LaMg3Sb3 in R-3, #148 (evaluated at temperature T = 600 K) was studied in r²SCAN+rVV10, where its κ_L along a equals 1.6 W m-1 K-1, its κ_ph ∥ b equals 1.6 W m-1 K-1 and its κ_lat (c axis) equals 1.9 W m-1 K-1.
Within r²SCAN+U, CaMn(PO4)2 in C2/m is found to have a ΔH_f of -2.59 eV/atom.